compound	case	functional	remark	harmonic frequency of the defect's highest localized mode with the host clamped [cm^-1]	Bader charge on that O atom [e]
a-InGaZnO<sub>4</sub> with interstitial O	charge -2, as an oxide ion, with O bonded to Ga at 1.90 Å, Zn at 1.92 Å, Zn at 2.12 Å, Zn at 2.16 Å	r2SCAN	a learned potential made the glass	587	-1.29